Within r²SCAN+rVV10, a free-standing (011) film of 8 cation layers cut from polar orthorhombic (Pca21) Hf0.5Zr0.5O2 (polar axis c, Hf and Zr in alternate planes, with 3 HCl taken up on each face per 37 Å² cell) (remark: not checked against measurements) is found to have an E_rel of the parent crystal (reference: bulk monoclinic P21/c) of 38.7 meV per cation.
A surface N atom (bonded to 3 H and Si; donating an H bond to F, donating 2 H bonds to N; 0.9 Å below the adsorbate-free surface's top heavy atom) beside reacted MoF6 (split into F5Mo (on N) and F (on Si)) on a-Si3N4 with 4.3 NH2/nm² and 4.3 NH/nm² (adsorbed at a surface density of 0.86 × 10¹⁴ per cm²) was studied in r²SCAN+rVV10 (remark: one small patch, and a learned potential made the glass; the surface is metastable, as it has a lower form; other products may be lower), where its min. N-H bond distance equals 1.02 Å, its d_max(N–H) equals 1.06 Å, its d(N–Si) equals 1.83 Å, its H···N length of the shortest donated hydrogen bond equals 1.78 Å and its H-bond distance between its own H and the accepting F atom equals 1.72 Å.
one Ga atom on free-standing monolayer 1T-PtS2 with two S vacancies, one in each face and as close as they can be was studied in RPBE on r²SCAN+rVV10 geometries (remark: not checked against measurements; the empty opening is metastable; leaving the opening costs more), where its penetration barrier through the sheet from the most stable site equals 1.17 eV.
Within r²SCAN+rVV10//rev-vdW-DF2, SiCl4(ads) → SiCl3(ads) + Cl(ads) on the Mo(321) surface (remark: the same calculation in rev-vdW-DF2 missed its lab check; further bonds break past the saddle) is found to have a transition-state energy relative to the adsorbed reactant of 0.10 eV and an energy of the activated complex relative to the reactant in the gas phase of -0.79 eV.
The reaction GeH4(g) → GeH3* + H* (dissociative adsorption; GeH3 goes to the C atom and H to the Si atom) at an atom of a step's edge and the lower terrace's nearest (bare C and bare Si) on stepped 4H-SiC(0001) surface with bilayer steps, H-terminated except at the reaction site (A = 2.62 nm² per surface cell) was studied in rev-vdW-DF2//r²SCAN+rVV10 (remark: r2SCAN+rVV10 missed its lab check on barriers; a barrierless path may exist; a lower path may exist), where its forward reaction barrier from the adsorbed state equals 0.08 eV, its transition-state energy relative to the separated reactants equals -0.14 eV, its E_a,rev equals 2.92 eV and its overall energy barrier (largest rise from any state to a later one) equals 0.08 eV.
Mo_5 on clean Si(100)-p(2×2) with buckled dimers was studied in r²SCAN+rVV10 (remark: this method missed its lab check; reactions weren't searched for, so a lower one may exist), where its energy of the surface-bond-breaking configuration relative to the lowest-energy intact configuration equals -0.96 eV.
Within harmonic transition-state theory on optB88-vdW//rev-vdW-DF2, SiHCl3(a) → SiCl3(a) + H(a) on the Si-terminated (112) face of the tetragonal polymorph of MoSi2 (remark: the same calculation in rev-vdW-DF2 missed its lab check on barriers) is found to have a log₁₀ of the forward rate constant k_f (s⁻¹) at 200 °C of 6.8, a log₁₀ of the forward rate constant k_f (s⁻¹) at 300 °C of 7.7, a log₁₀ of the forward rate constant k_f (s⁻¹) at 400 °C of 8.3, a base-10 logarithm of the per-site reverse rate constant in s⁻¹ at 300 °C and unit coverages of -2.5 and a reactive sticking coefficient at 300 °C (log10) of -4.2.
the prereaction complex for the ligand exchange RhF6(g) + Al(CH3)2Cl(g) → RhClF5(g) + Al(CH3)2F(g) (2S + 1 = 4) was studied in PBE0-D3(BJ)//ωB97X-D3(BJ) (remark: not checked against measurements), where its enthalpy relative to the separated reactants at 298 K equals -327.6 kJ/mol.
Within r²SCAN+rVV10, Si0.5Ge0.5(100)(2×1) with one H per dimer atom, after H-to-F exchange of 6.5 H/nm² (surface area of 1.23 nm² per cell) (remark: a rebuilt layer, which a real surface needn't reach; from a provisional projection; one random arrangement of the alloy) is found to have an average ICOHP of intact back bonds to Ge and Si before modification, for surface Si that bonds to 1 added F of -5.37 eV and an avg. ICOHP of intact Si–Ge/Si–Si back bonds, after modification, surface Si with 1 added F of -5.51 eV.
the reaction Co(acac)3(g) + SiH3CH3(g) → CoSi(s) + 13/5 CH2CCHCCH(g) + 3 CO2(g) + 83/10 H2(g) (acac: acetylacetonate) was studied in optB88-vdW//rev-vdW-DF2 (remark: this method missed its lab check, putting depositions too far uphill), where its electronic energy change of the reaction, ΔE equals 12.92 eV, its Gibbs free energy change at 200 °C for gaseous reactants and products each at 1 bar equals 2.92 eV, its Gibbs free energy change at 300 °C for gaseous reactants and products each at 1 bar equals 1.22 eV and its Gibbs free energy change at 400 °C for gaseous reactants and products each at 1 bar equals -0.49 eV.
few-layer WS2 (5 layers, stacking order AbA-BcB-AbA-CaC-AcA) (site letters run upward through the stack, cations lowercase and anions uppercase) was studied in rev-vdW-DF2 with spin-orbit coupling (remark: not checked against measurements), where its conduction band minimum at 0.53 of the way along Γ–K relative to the top vacuum level equals -4.341 eV, its wavefunction weight on layer 1 from the bottom at the conduction band edge E_c equals 4 %, its wavefunction weight on layer 2 from the bottom at the conduction band edge E_c equals 11 %, its wavefunction weight on layer 3 from the bottom at the conduction band edge E_c equals 29 %, its wavefunction weight on layer 4 from the bottom at the conduction band edge E_c equals 46 % and its wavefunction weight on layer 5 from the bottom at the conduction band edge E_c equals 10 %.
Within HSE06 on r²SCAN geometries, a Zn atom (bonded to 4 O at 1.93 to 2.03 Å) in amorphous indium gallium zinc oxide with an atomic ratio of In:Ga:Zn = 2:1:1 (undefected host, quenched structure no. 1) (remark: such values missed their lab check; a learned potential made the glass) is found to have a ⁶⁷Zn quadrupole coupling C_Q (eQV_zz/h) of -16.1 MHz.
Within rev-vdW-DF2, the reaction Al(CH3)2ClF* → Al(CH3)2Cl* + F* on Al/Rh-terminated RhAl(110) (remark: this method puts whole depositions too far uphill) is found to have an energy of reaction with all species adsorbed separately of 0.38 eV.
Within PBEsol on rescaled r²SCAN geometries, a self-supporting film (orientation (111), thickness 1.23 nm) of CoSi2 (space group No. 225) (12-atomic-layer slab, both surfaces Si-terminated, unrelaxed spacing of 0.77 Å to the subsurface Co layer, T = 300 K, transport along [10-1]) (remark: not checked against measurements) is found to have a width-normalized ballistic conductance of 13.5 G₀/nm, an area-specific ballistic conductance G_bal/A of 0.855 ×10¹⁵ S/m², a specific ballistic conductance (G/A) divided by its bulk value of 1.06 and a ratio of electrical conductivity to that of the bulk for a common constant relaxation time of 0.824.
An O atom (bonded to 2 Ga and 1 Zn; 2.96 Å from the defect) at interstitial H (charge -1; as a hydroxyl; nearest metals Ga at 2.4 Å, In at 2.6 Å, In at 2.8 Å, Ga at 2.8 Å and In at 2.8 Å) in InGaZnO4 in a low-density amorphous state at 5.53 g/cm³ was studied in HSE06 on r²SCAN geometries (remark: such values missed their lab check; a learned potential made the glass; the structure isn't a minimum in HSE06; metals trap two of the electrons, and in HSE06 such forms are almost never as stable as charge +1; includes a lasting rearrangement of the glass), where its ¹⁷O NMR quadrupolar coupling parameter C_Q equals 4.76 MHz.
Within hybrid DFT (HSE06), a-HfO2/a-Al2O3 interface with a nearby oxygen vacancy (mixed Al/Hf coordination (1 Al, 2 Hf), 1.7 Å inside a-HfO2 from interface 2) (remark: one site in one model; shallow levels aren't counted; includes a wider rearrangement of the stack; the carrier is trapped on other atoms nearby; a lower structure may be missing) is found to have a most stable defect charge state with the Fermi energy at the amorphous HfO2 valence-band edge of 2 e and a q(E_F = E_CBM), a-HfO2 of -1 e.
Within transition-state theory on HSE06-D3(BJ)//r²SCAN+rVV10, the reaction Mo(CO)6 → Mo(CO)5* + CO at a full inhibitor layer of isopropanol (bound by iPrOH + OH* → C3H7O* + H2O; 3.6 per nm²), less one molecule per cell, on a-Al2O3 slab with 7.2 surface OH per nm² (supercell area 1.11 nm², p_gas = 10 Pa) (remark: not checked against measurements; one patch of a glass that a learned potential made; the slab has a lower form; with estimated vibrations) is found to have a common logarithm of the forward reaction rate coefficient (per second, from the adsorbed state) at 250 °C of -2.9.
Within harmonic transition-state theory on optB88-vdW//rev-vdW-DF2, the reaction CHCHC* → CCHC* + H* on Rh(111) precovered with 2.0 CN per nm² (1.01 nm² cell) (remark: the same calculation in rev-vdW-DF2 missed its lab check on clean surfaces' barriers) is found to have a log₁₀ of the forward rate constant k_f (s⁻¹) at 200 °C of 4.7, a log₁₀ of the forward rate constant k_f (s⁻¹) at 300 °C of 6.2, a log₁₀ of the forward rate constant k_f (s⁻¹) at 400 °C of 7.2 and a base-10 logarithm of the per-site reverse rate constant in s⁻¹ at 300 °C and unit coverages of 9.0.
Al-terminated γ-TiAl(110) bearing a C6H6 adlayer (in-plane cell area 1.37 nm²) was studied in optB88-vdW//rev-vdW-DF2 (remark: not checked against measurements; at best metastable in rev-vdW-DF2; a forced packing, past saturation), where its average adsorption energy per adsorbate at a coverage of 4.4 nm⁻² (negative if bound) equals 1.17 eV.
a Ga vacancy near the interface of Al2O3 on GaN(0001) (4.2 Å into the GaN from interface 2, the N face, (000-1), of GaN against Al2O3, at a site bonded to 4 N) was studied in TASK (remark: one site in one model; a metastable level in HSE06; the defect moves or rebonds away from this site; includes a wider rearrangement of the stack; not converged with the cell's size; a broken-symmetry spin state; the same calculation in HSE06 missed its lab check), where its E(+2/+1) − E_V, with E_V of GaN equals 0.23 eV.
Within PBEsol ΔSCF on r²SCAN+rVV10 geometries, an N atom (in Br2H2HfN; bonded to 2 H and Hf; accepting an H bond from O) of the adsorbed product of the step O-HfBr3* + NH3 → O-HfBr2(NH2)* + HBr (earlier: HfBr4 binds at O-H and loses Br as HBr) on α-cristobalite SiO2 (101) with silanol number α_OH = 4.9 nm⁻² (single silanols) (adsorbed at a surface density of 0.61 × 10¹⁴ per cm²) (remark: its lab check passed, but had no case like this; the product may have lower forms) is found to have a binding energy E_b of the nitrogen 1s level with respect to the vacuum level of the surface without adsorbates (calibrated to one measured line) of 403.92 eV.
An O atom (bonded to C, and to Al of the surface; accepting an H bond from O) of intact adsorbed hexafluoroacetylacetone (enol) on clean NiAl(110) slab (adsorbed at a surface density of 1.08 × 10¹⁴ per cm²) was studied in RPBE ΔSCF on r²SCAN+rVV10 geometries (remark: not checked against measurements), where its core-level O 1s binding-energy shift (relative to O bonded to C in gaseous Hhfac, after adding the adsorbate-free surface's work function) equals -2.93 eV.
An F atom (bonded to Xe, and to Hf of the surface) of intact adsorbed XeF2 on amorphous HfO2 surface with OH at an areal density of 6.7 nm⁻² (adsorbed at a surface density of 0.84 × 10¹⁴ per cm²) was studied in r²SCAN on r²SCAN+rVV10 geometries (remark: one small patch, and a learned potential made the glass; at best metastable, as a reacted form is lower; less sure, as electrons probably drifted into a level that the hole pulls down), where its net Bader charge of the core-ionized fluorine atom, core-hole charge included equals -0.02 e and its gain in QTAIM electron population of the adsorbate due to the core hole (exaggerates the charge transfer) equals 0.37.
Within DFT (r2SCAN), an O atom (bonded to 2 In and 2 Ga at 1.88 to 2.19 Å) in amorphous In-Ga oxide (In:Ga = 3:1) (defect-free, quenched sample 4) (remark: such values missed their lab check; a learned potential made the glass) is found to have a ¹⁷O NMR quadrupolar coupling parameter C_Q of -2.70 MHz and an EFG asymmetry parameter η of 0.88.